Calculated properties

Formula	Space group	Case	Method	Remark	Result
amorphous In-Zn-O with In:Zn = 1:2	-	In atom (bonded to 5 O; 4.00 Å from the defect) at interstitial H (charge -1; as H on metal; nearest metals Zn at 1.6 Å, Zn at 1.7 Å, In at 2.8 Å, Zn at 2.8 Å and Zn at 3.3 Å)	LAK on r²SCAN geometries	such values missed their lab check, which had only other elements; a learned potential made the glass; usually not the lowest form at this charge	¹¹⁵In nuclear quadrupole coupling constant (C_Q) -109 MHz
Al(CH₃)₂Cl on the (100) surface of rhodium	-	-	detailed balance with unit sticking on RPBE//rev-vdW-DF2	the same calculation in rev-vdW-DF2 missed its lab check on binding energies; some starts fell apart, so it may be short-lived	log10 k_des (s⁻¹) at 200 °C 10.0; log10 k_des (s⁻¹) at 300 °C 11.4; log10 k_des (s⁻¹) at 400 °C 12.3
amorphous HfO₂ surface with OH at an areal density of 6.7 nm⁻²	-	S atom (in a molecule with no bond to the surface; bonded to 2 C) of intact adsorbed thiophene, θ = 0.84 nm⁻²	PBEsol ΔSCF on r²SCAN+rVV10 geometries	its lab check passed, but had no case like this; one small patch, and a learned potential made the glass	S 2p3/2 core-level binding energy (CLBE, from the surface's pre-adsorption vacuum level, aligned to one measured peak) 168.83 eV
a Ga vacancy with added H near the interface of Al2SiO5 on GaN(0001)	-	3.5 Å into the GaN from interface 1, the Ga face, (0001), of GaN against Al2SiO5	HISS	one site in one model; a metastable level in HSE06; the defect moves or rebonds away from this site; includes a wider rearrangement of the stack; a broken-symmetry spin state; the same calculation in HSE06 missed its lab check	(+2/+1) charge transition level above the VBM of GaN 2.80 eV
otherwise clean GaP(110)	-	reaction AsH3(g) + CH3* → AsH2* + CH4(g) (exchange with a surface group; the molecule's H atom bonds to the surface group's C atom, and the rest of the molecule stays on the surface) at a surface Ga atom, a neighbouring P bears H, 1.25 nm² cell	HSE06-D3(BJ)//r²SCAN+rVV10	not checked against measurements	reactant Ead (negative for exothermic adsorption) -0.99 eV; reaction energy from separated reactants to separated products -0.99 eV; relative energy of the adsorbed product state before desorption (separated reactants = 0) -1.27 eV; desorption energy of the gas-phase product 0.28 eV
HfO2/SiO2 on Si0.75Ge0.25(001) strained to Si	-	Si atom (bonded to 1 F at 1.63 Å, 1 O at 1.65 Å, 1 Si at 2.35 Å and 1 Ge at 2.43 Å; bonded to the added F; 0.3 Å into the Si0.75Ge0.25 from the Si0.75Ge0.25/SiO2 interface at the channel's upper face) at an O vacancy with added 2 F (charge 0; 0.2 Å into the Si0.75Ge0.25 from the Si0.75Ge0.25/SiO2 interface at the channel's upper face) in a stack	r²SCAN ΔSCF on HSE06 geometries	atoms' shifts narrowly missed their lab check; one small model of the interface; the alloy is an ordered stand-in; the frozen core made Si's shifts 12% too large in test molecules	defect-induced shift in the Si 2p binding energy of the same atom 0.25 eV
bilayer of GaSe-type Ga2SSe (Se-Ga-Ga-S from the bottom) on ZrS2 midway between AbC AccA and AbC BaaB stacking	-	stacking sequence read from the bottom up, capital letters denote anions, lattice-matched by strain	r²SCAN+rVV10	not checked against measurements	energy relative to AbC AccA stacking 19.11 meV per unit cell; interlayer spacing d (between the facing atomic planes) 3.275 Å; electrostatic potential jump from the vacuum below to the vacuum above -151.1 mV
Nd-substituted BaTiO₃ perovskite (2 Nd replacing Ba, 1 Ba vacancy, 8-f.u. cell)	-	lowest-energy configuration found, relaxed to zero stress, space group P4mm	HSE06 on r²SCAN+rVV10 geometries	not checked against measurements; 4f levels left out	calculated Eg 3.50 eV
gas-phase dissociative electron attachment e⁻ + AlMe2(hmds) → AlMe(hmds) + CH3⁻	-	hmds: bis(trimethylsilyl)amido	PBE0-D3(BJ)//ωB97X-D3(BJ)	not checked against measurements	thermodynamic energy threshold E_thr at 0 K 3.54 eV
clean W(110) surface	-	band of the bend of NH bonded to C and two W (mixed with the bend of CH bonded to two C and W; the higher in wavenumber of 2 such; 2 modes per cell) at the reacting site after the step aniline → NHPh* + H* (aniline dissociates at a bond to H), A_cell = 1.1 nm²	PBEsol	not checked against measurements; the product may have lower forms	integrated IR absorption intensity per cell, polarised along the surface normal 3.2 km/mol
reaction H2* → 2 H* on Si-terminated NiSi2(111) precovered with 7.8 H per nm²	-	lateral cell area: 1.15 nm²	r²SCAN+rVV10//rev-vdW-DF2	the same calculation in rev-vdW-DF2 missed its lab check on clean surfaces' barriers; DFT didn't follow the whole path	forward barrier Ea,fwd, referenced to the adsorbed reactant 0.97 eV; ETS − E(separately adsorbed products) 0.90 eV; transition-state energy referenced to the vapour-phase reactant 0.94 eV; transition-state energy relative to that on the clean surface, both referenced to the gas phase 0.19 eV
gaseous Ta(NEtMe)	-	name: (ethylmethylamido)tantalum	binary-encounter-Bethe (BEB) theory on G0W0 levels//ωB97X-D3(BJ)	not checked against measurements	total ionization cross section at an incident electron energy of 8 eV 1.15 Å²; total ionization cross section at an incident electron energy of 10 eV 2.86 Å²; total ionization cross section at an incident electron energy of 12 eV 4.44 Å²; total ionization cross section at an incident electron energy of 15 eV 6.80 Å²; total ionization cross section at an incident electron energy of 20 eV 10.8 Å²; total ionization cross section at an incident electron energy of 30 eV 15.7 Å²
gas-phase dissociation Ru(CO)(tBu-dad) → Ru(tBu-dad) + CO	-	tBu-dad: 1,4-di-tert-butyl-1,4-diazabutadiene	r²SCAN-D4//ωB97X-D3(BJ)	not checked against measurements; a ground state's spin is unsure	energy required to break the bond at T = 0 K 2.71 eV
amorphous In-Ga-Zn oxide (In:Ga:Zn = 2:1:3)	-	O atom (bonded to 2 In, 1 Ga and 1 Zn; 2.66 Å from the defect) at an O vacancy holding two H (charge 0; as two H on metals; the missing O was bonded to 2 In and 2 Zn; nearest metals In at 2.2 Å, In at 2.2 Å, Zn at 2.4 Å, Zn at 3.1 Å and Zn at 3.1 Å)	r2SCAN	such values missed their lab check; a learned potential made the glass	¹⁷O quadrupolar coupling constant C_Q -2.63 MHz; EFG tensor asymmetry 0.29
an α-In2Se3-type monolayer of Ga2S2Se (S-Ga-Se-Ga-S from the bottom)	-	in a form with sixfold metals and the middle anion off-centre, on its own relaxed lattice	LDA	not checked against measurements; the gap closes away from the polar form, so it's sensitive to the k-mesh	total energy referenced to the polar state 47.55 meV per 5-atom cell
binding of the C₂H₄NO₂⁻ anion to [Co(C₂H₄NO₂)(H₂O)₄]²⁺ yielding [Co(C₂H₄NO₂)₂(H₂O)₂]⁺ + 2 H₂O in water	-	ligand, in any protonation state: glycinate	LC-ωPBE-D3(BJ)/SMD//B3LYP-D4 with no outer waters	the same calculation in ωB97M-V/SMD missed its lab check; the method's mean absolute error on like measurements is 10.4 log units	log K for binding at 25 °C 26.1
gas-phase DEA channel MoCl₅(NH₂) + e⁻ → MoCl₅⁻ + NH₂	-	-	CCSD(T)//ωB97X-D3(BJ)	not checked against measurements; some of this molecule's thresholds have a large triples correction	thermodynamic energy threshold E_thr at 0 K -2.58 eV
a-InGaZnO₄ obtained at a quenching rate of 3 K ps⁻¹	-	O atom (bonded to 2 In, 1 Ga and 1 Zn; 3.12 Å from the defect) at an O vacancy (charge +2; the missing O was bonded to 2 Ga and 2 Zn; nearest metals Ga at 2.1 Å, Zn at 2.2 Å, Zn at 2.3 Å, Ga at 2.4 Å and In at 3.4 Å)	LAK on r²SCAN geometries	such values missed their lab check; a learned potential made the glass	¹⁷O quadrupolar coupling constant C_Q -2.33 MHz
SiHCl3 adsorbed on Ni-terminated δ-Ni2Si(100) (axes b < a < c) precovered with 5.7 CO per nm²	-	1.05 nm² cell	rev-vdW-DF2	this method missed its lab check on clean surfaces; the layer rearranges into a higher form than its reference, and a lower one may exist; it may split as it lands; an adsorbed state may be short-lived	change in adsorbate binding energy from the clean surface (positive = weakened, negative = strengthened) 0.97 eV
wurtzite gallium mononitride	P6₃mc	vacancy–Mn complex (V_N–Mn_Ga), charge 0, spin 5/2, about Cs symmetry, nucleus: Mn with 3 N at 2.06 Å, part of the defect and with the most spin	DD-PBE0 on HSE06 geometries	transition-metal guests' couplings missed their lab check; the orbital term is left out, and may be large	⁵⁵Mn isotropic hyperfine coupling constant -79.2 MHz; ⁵⁵Mn anisotropic hyperfine coupling b (A∥ = a + 2b) -4.71 MHz
Ti₅Si₃ (pentatitanium trisilicide)	P6₃/mcm	Rh in solid solution, rich limits from the elemental reference phases or the onset of spontaneous vacancy formation, neglecting secondary compound phases	PBEsol on r²SCAN geometries	not checked against measurements; this route is in doubt	equilibrium interstitial diffusion activation energy Q in the Ti-rich limit, measured from its lowest-energy site 1.79 eV; equilibrium interstitial diffusion activation energy Q in the Si-rich limit, measured from its lowest-energy site 2.28 eV
nitrogen substituting for oxygen together with added hydrogen near the amorphous Al₂O₃/amorphous InGaZn₄O₇ interface	-	depth in a-InGaZn₄O₇ = 2.2 Å, relative to interface 1	HISS	one site in one model; includes a wider rearrangement of the stack; the passivant doesn't stay bonded at the defect; an unsure charge correction; not checked against measurements	binding energy of H relative to a free H atom (positive if bound), charge state +4 before and after binding 3.07 eV
amorphous In-Zn-O with In:Zn = 5:1	-	O atom (bonded to 3 In at 2.00 to 2.21 Å), defect-free quenched configuration #5	r²SCAN with semicore states	such values missed their lab check; a learned potential made the glass	¹⁷O quadrupolar coupling constant C_Q 4.38 MHz
GaSb (gallium(III) antimonide)	F-43m	interstitial F at the core of the 30° Shockley partial dislocation with Sb core atoms, Burgers vector 1/6⟨112⟩, line along ⟨110⟩, glide plane (111), core structure: glide set, with its core atoms paired along the line, one defect per 17.3 Å of line	dielectric-dependent r²SCAN hybrid on r²SCAN geometries	the same calculation in r2SCAN missed its lab check in Si; includes the potential of a charged line, which depends on the cell; an electronic state is unsure	defect–dislocation binding energy for q = -1, positive for attraction 0.83 eV
reaction TaCp2(NH)* + H* → TaCp(NH)* + CpH* on N-terminated ε-TaN(10-11)	-	-	harmonic transition-state theory on rev-vdW-DF2	this method missed its lab check on barriers; the barrier may be far too high, as the path may not begin at the reactant's lowest pose; the path's real top is probably higher; only an estimate, as no saddle converged	log10(kf/s⁻¹) at 200 °C, per site at unit coverages -8.7; log10(kf/s⁻¹) at 300 °C, per site at unit coverages -4.3; log10(kf/s⁻¹) at 400 °C, per site at unit coverages -1.2; base-10 logarithm of the per-site reverse rate constant in s⁻¹ at 300 °C and unit coverages -4.6
H interstitial in amorphous In-Ga-O (In:Ga = 1:5)	-	number of atoms: 180, sample index: 3	DD-PBE0 + transition-state theory with r²SCAN prefactors	a learned potential made the glass; the activation energy is too high, to judge by measurements	log10 of the defect diffusion coefficient in cm²/s for charge state +1 at 100 °C -22.1; log10 of the defect diffusion coefficient in cm²/s for charge state +1 at 200 °C -17.7; log10 of the defect diffusion coefficient in cm²/s for charge state +1 at 300 °C -14.8
InP	F-43m	(100) surface, 20.7 Å slab, relaxed in the 1×1 cell, cut between atomic planes 1.48 Å apart, with P outermost on one side and In on the other, on the side cut with In outermost, for the outermost In atom	r2SCAN	the clean faces are a reconstruction, which may need heat to form; may depend on the slab's thickness	z − z_bulk (z along the outward surface normal) -0.10 Å; in-plane shift Δr∥ from the bulk lattice site 0.97 Å; Bader effective charge Q 0.52 e; minimum In-P distance 2.657 Å; magnetic moment on the atom 0.09 μ_B
monoclinic zirconium oxide	P2₁/c	Sr–F complex (Sr_Zr–F_O), charge 0, spin 1/2, on the O site with 3 Zr at a mean 2.09 Å, about C1 symmetry, nucleus: Zr with 7 O at 1.99 to 2.37 Å, 2.12 Å from the atom with the most spin	r²SCAN on HSE06 geometries	this charge is never the stable one; the isotropic part is numerically unsure by about 3 MHz; the isotropic part lacks core polarization; in a test radical the isotropic part was over 25% off the all-electron value	a_iso(⁹¹Zr) 11.6 MHz
single Sb adatom at a close-packed step of V(110)	-	-	PBEsol	-	distance to the closest V atom at the foot of the step 2.68 Å; Bader charge at the step's foot -0.77 e; absolute Hirshfeld spin moment at the foot of the step 0.00 μ_B
AlH₂I adsorbate on D0₂₃-type ZrAl₃(110), Al termination	-	-	detailed balance with unit sticking on r²SCAN+rVV10//rev-vdW-DF2	the same calculation in rev-vdW-DF2 missed its lab check on binding energies	log10 k_des (s⁻¹) at 200 °C -9.0; log10 k_des (s⁻¹) at 300 °C -4.4; log10 k_des (s⁻¹) at 400 °C -1.2
bilayer of GaSe-type GaInS2 (S-Ga-In-S from the bottom) on PtSe2 in AbC AbbA stacking	-	stacking sequence read from the bottom up, capital letters denote anions, lattice-matched by strain	optB86b-vdW	not checked against measurements	valence-band maximum (VBM) vs. vacuum above the slab -5.930 eV; CB edge position vs. top vacuum level -4.699 eV
layered hexagonal polymorph of AlN (kept unbuckled) containing 8.33% titanium in its cation sublattice and 8.33% carbon in its anion sublattice	-	fully relaxed, single Al₄₄Ti₄C₄N₄₄ SQS	r²SCAN+rVV10	the same calculation in HSE06 missed its lab check	calculated Eg (counting any defect levels) 1.92 eV